{"formula": "TiNbCuAl₅", "sg": "P4/mmm, tetragonal", "case": "(001) plane strained biaxially by +2%", "xc": "WC", "calculated band gap [eV]": 0.0}
{"formula": "ZrNb₂C₃", "sg": "P3̄m1, trigonal", "xc": "PBEsol", "density of states within about 0.2 eV of the Fermi level [states/eV per atom]": 0.308, "Drude plasma energy (mean over directions) [eV]": 5.562, "Drude plasma energy (in the basal plane) [eV]": 5.614, "Drude plasma energy (along c) [eV]": 5.457, "resistivity times mean free path, ρλ (mean over directions) [10⁻¹⁶ Ω m²]": 10.98, "resistivity times mean free path, ρλ (in the basal plane) [10⁻¹⁶ Ω m²]": 10.84}
{"formula": "LuGaO₃", "sg": "I4/mcm, tetragonal", "xc": "SevenNet-0 (machine-learned potential)", "volume [Å³ per atom]": 11}
{"formula": "In3GaSe3S", "sg": "P3m1", "case": "+0.8% biaxial strain in the (0001) plane", "xc": "GW (G0W0 from PBEsol)", "calculated smallest direct gap [eV]": 0.758}
{"formula": "Al5P3As2", "sg": "R3m", "case": "+2% uniaxial strain along [0001]", "xc": "PBE", "energy relative to the unstrained cell [meV/atom]": 3.684, "uniaxial stress, positive in tension [GPa]": 2.697}
{"formula": "CoCd₂TeO₆", "sg": "Fm3̄m, cubic", "xc": "PBE", "remark": "doubtful", "formation energy [eV per atom]": -0.7}
{"formula": "Ba₂CaTi₃O₉", "sg": "Cmm2, orthorhombic", "xc": "r2SCAN", "remark": "doubtful", "hole mass (harmonic mean over directions) [m_e]": 1.267}
{"formula": "In2Al3As5", "sg": "C2", "case": "+1% biaxial strain in the (001) plane", "xc": "r2SCAN", "calculated band gap [eV]": 1.2}
{"formula": "NiPt₃Pd₂Au₂", "sg": "Fmm2, orthorhombic", "case": "(010) plane strained biaxially by +0.75%", "xc": "PBE", "longest distance from Ni to its first shell of neighbours [Å]": 2.887, "strain normal to the (010) plane [%]": -0.692}
{"formula": "Al₂SeS", "sg": "P3m1, trigonal", "case": "constrained to the Ga₂SeS lattice", "xc": "PBE+D3(BJ)", "mean distance to the nearest neighbour [Å]": 2.392, "mean distance from the Al site to its 4 nearest neighbours [Å]": 2.433}
{"formula": "SnGeSi2O8", "sg": "Cmm2", "case": "-1% biaxial strain in the (001) plane", "xc": "r2SCAN", "calculated smallest direct gap [eV]": 3.406}
{"formula": "SnSeTe", "case": "sheet, on the lattice of MoSeTe", "xc": "r2SCAN", "remark": "doubtful", "work function [eV]": 5.4}